We ran r²SCAN on Cu2CdSi3Se8 in I-4 and found that its magnetic moment is 0.00 μB per atom. When Ga4ZnPtIr5Mg in Imm2 is calculated with r²SCAN, the magnetic moment is 0.00 μB per atom. When SiB12C2 in Cm is calculated with r²SCAN, the bulk modulus is 222 GPa. We ran r²SCAN on the silver tantalum sulfide AgTa4S8 in P63/mmc and found that its volume is 20.0 Å³ per atom. We ran r²SCAN on a (110) slab of monoclinic indium digermanate and found that its surface energy is 0.97 J/m². When a (0001) slab of BS (boron monosulfide) in P-3c1 is calculated with r2SCAN+rVV10, the surface energy is 0.13 J/m². When ScPtAl in Imma is calculated with r²SCAN, the shear modulus is 80 GPa and the Young's modulus is 205 GPa. We ran r²SCAN on Sn3O4 (tritin tetraoxide) in P21/c and found that its formation energy is -1.56 eV per atom. We ran HSE on TlZnO5As in Pnnm and found that its calculated least direct gap is 2.39 eV and its calculated band gap with spin-orbit coupling is 2.17 eV. When HfTaB4 in P6/mmm is calculated with r²SCAN, the formation energy is -0.89 eV per atom. We ran r²SCAN on Ni4Cu4GaAl7 in P4/mmm and found that its formation energy is -0.42 eV per atom. We ran r²SCAN on the copper iridium oxide CuIr2O6 in Cmmm (remark: the magnetic order is undecided) and found that its largest atomic moment is 0.67 μB, its magnetisation is 0.00 T, its size of the spin polarisation at Fermi level is 0.00 % and its lead of parallel spins over the best other order is -6 meV per magnetic atom. We ran r²SCAN on a (0001) slab of zirconium nitride Zr11N12 in R-3m and found that its work function is 5.83 eV. When Th5Sn2As4N4 in R-3m is calculated with HSE, the calculated band gap is 0.00 eV. When AlO(OH) in C2/m is calculated with r²SCAN, the density is 3.28 g/cm³, the energy above competing phases is 44 meV/atom and the cohesive energy is 5.36 eV/atom. In experiments on AlO(OH) (phase not stated), the density is 3.01 g/cm³. When CsZn5GaS7 in Pmn21 is calculated with r2SCAN+rVV10, the density is 4.12 g/cm³, the energy above competing phases is 68 meV/atom and the cohesive energy is 3.41 eV/atom. We ran r2SCAN+D4 on CuGa2O4H in Pmn21 and found that its formation energy is -1.64 eV per atom. When the (111) surface of W3Al in Pm-3n is calculated with r²SCAN, the work function is 4.35 eV. We ran r²SCAN on Cr5Si in Cmmm and found that its bulk modulus is 95 GPa. When NaLiBi2O6 in P-1 is calculated with HSE, the formation energy is -1.12 eV per atom. When a (10-1) slab of lithium silver gold fluoride Li7Ag32AuF40 in P2 is calculated with r²SCAN (remark: perhaps lowered by a distortion), the surface energy is 0.44 J/m². We ran r²SCAN on Al4ScCsCTe2Se4 in I-4m2 and found that its density is 4.42 g/cm³, its energy above competing phases is 74 meV/atom and its cohesive energy is 4.17 eV/atom. We ran r²SCAN on the palladium boride Pd2B in Pbcn and found that its shear modulus is 49 GPa and its Young's modulus is 134 GPa. When the zirconium aluminum nitride Zr3AlN in Cmcm is calculated with r²SCAN, the formation energy is -1.09 eV per atom. We ran r2SCAN+U on a (10-1) slab of scandium vanadium oxide ScV3O9 in C2/m (on: anion) and found that its adsorption energy of H on an anion is -1.23 eV. When CaB2C2 in I4/mcm is calculated with r²SCAN, the density is 2.70 g/cm³, the energy above competing phases is -71 meV/atom and the cohesive energy is 6.37 eV/atom. When the sodium hafnium nitride NaHf3N4 in R-3m is calculated with r²SCAN, the volume is 12.3 Å³ per atom. When the (100) surface of ScIrO4 in P21/c is calculated with r²SCAN, the surface energy is 1.15 J/m². When the magnesium gallium bromide MgGaBr3 in Pnma is calculated with HSE, the calculated least direct gap is 4.04 eV. When the lanthanum copper tungsten oxide La4Cu3WO12 in P21/c is calculated with r2SCAN+U, the bulk modulus is 122 GPa. We ran HSEsol on Ca3Al2O5F2 in I4/mmm and found that its formation energy is -3.41 eV per atom. When the lutetium bismuth oxide Lu2BiO2 in I4/mmm is calculated with a learned potential, Reuss's bound at 300 K, on a structure that the potential relaxed and DFT didn't, the Reuss bulk modulus at 300 K by a learned potential is 77.3 GPa.